With DFT-HSE06, we obtain for the point defect Al_Si (next to 1 Ir, 7 Nb and 1 Si) in Ir1 Nb2 Si2 (C2/m) (sublattice concentration 1/12) a substitution energy of 0.77 eV.
With SevenNet-l3i5+D3(BJ) (machine-learned potential), we obtain for F substituting for O (3-fold site) in K2Li2RhO4 (C2/m) (1 in 16) a substitution energy of -1.71 eV.
With DFT-HSE06, we obtain for P substituting for N (next to 3 Mo and 3 W) in WMo2CrN4 (P-6m2) (1 in 16) (remark: doubtful: the cells may differ in a second way, such as a distortion that only some of them made, so their differences needn't come from the stated change) a substitution energy of 2.45 eV.
With DFT-r2SCAN, we obtain for the point defect Si_C in C1 Hf2 N1 (R3m) (sublattice concentration 1/7) a substitution energy of 2.27 eV.
Calculations on the point defect P_S (4-fold site) in S3 Ti1 V1 (P2₁/m) (sublattice concentration 1/18) with DFT-PBEsol (remark: doubtful: it relaxed to a cell whose proportions differ from the given one's by over 8%) yield a substitution energy of 1.30 eV.
Calculations on the point defect Ge_C in Al2 C1 Mn2 Y1 (P4/mmm) (sublattice concentration 1/4) with DFT-HSE06 yield a substitution energy of -2.45 eV.
With DFT-r2SCAN, we obtain for the point defect Mn_Mg (site 1 of 3) in Al1 Ca6 Mg5 (C2/m) (sublattice concentration 1/10) (remark: doubtful: it includes the strain energy of another functional's geometry) a substitution energy of 0.80 eV.
With r²SCAN+SOC, we obtain for the point defect Ba_Sr (3-fold site) in Ag1 Sr2 (C2/m) (sublattice concentration 1/24) (remark: doubtful: it includes the strain energy of another functional's geometry) a substitution energy of 0.09 eV.
Calculations on the point defect In_Ge in As2 Ge1 La4 (I4̄2d) (sublattice concentration 1/4) with DFT-r2SCAN yield a substitution energy of 1.17 eV.
With GAM, we obtain for the point defect B_C in C1 Co1 Fe2 Ga1 (P2/m) (sublattice concentration 1/6) (remark: doubtful: it includes the strain energy of another functional's geometry) a substitution energy of -0.70 eV.
With DFT-PBEsol, we obtain for the point defect Sb_As in Al3 As1 B1 P3 (Pmm2) (sublattice concentration 1/4) a substitution energy of 1.26 eV.
Calculations on the point defect W_V in L12 VCo₃ (sublattice concentration 1/8) with DFT-PBEsol yield a substitution energy of 0.47 eV.